TaReS3Te in P3m1 / optB88-vdW / mean density of states in a window of roughly ±0.2 eV centred on EF 0.879 states/eV per atom
ordered Hf0.5Zr0.5O2 in #115 / hybrid DFT (HSE06) / calculated direct gap Eg,dir 6.088 eV
ordered Ba0.5Ca0.5Ga2O4 in #44 / HSE06@PBE / calculated band-gap energy 4.90 eV
Ba4O10Ti3 in #64, -1.5% uniaxial deformation along [010] / rigid-ion Morse (force field) (remark: doubtful) / strain-induced change in total energy 2.056 meV/atom / uniaxial normal stress (compression negative) -3.242 GPa
CuSbTe2 in #160 / PET-OMAD-S (machine-learned potential) / ΔEf 0.13 eV per atom
BN in #42, ε = +2.4% along [100], all other strain components zero / DFT-LDA / lowest optical-branch frequency at the BZ center (negative for an imaginary mode) 759.8 cm-1
FH3Na4 in #123 / SevenNet-l3i5 (machine-learned potential) (remark: without LO-TO splitting) / highest phonon wavenumber at q = 0 (without LO–TO splitting) 940 cm-1
Co2Fe2NiPt in #99 / EAM (force field) / bulk modulus K 204 GPa
PdTi2Zn in #123 / DFT (PBEsol) / mean density of states in a window of roughly ±0.2 eV centred on EF 1.043 states/eV per atom / mean Fermi velocity ⟨vF⟩ 2.732 10⁵ m/s
GdAg3B in Pm-3m / MACE-MPA-0 (machine-learned potential) / cell volume per atom 18.9 Å³ per atom
ReSTe, freestanding sheet / rev-vdW-DF2 / mean density of states in a window of roughly ±0.2 eV centred on EF 0.842 states/eV per atom / average in-plane Young's modulus Y2D 86.81 N/m
HfTiO4 in Cmmm / hybrid DFT (HSE06) / calculated direct gap Eg,dir 3.747 eV
Sb2Te3 in #62 / DFT-LDA (remark: doubtful: the gap is so narrow that the bands may be inverted) / hole eff. mass (directional harmonic avg.) 0.870 mₑ; vs measured: Sb2Te3 (R-3m): hole mass 0.34 m_e (300 K)
ordered Ge1.5Si1.5N4 in #146, +0.75% uniaxial deformation along [0001] / MACE-MPA-0 (machine-learned potential) / strain-induced change in total energy 0.714 meV/atom / uniaxial normal stress (compression negative) 2.821 GPa
LaSi8Sr3 in #155 / SevenNet-0 (machine-learned potential) / cell volume per atom 23.2 Å³ per atom
cubic Br6K2Sn in #225 / DFT-LDA / cell volume per atom 29.9 Å³ per atom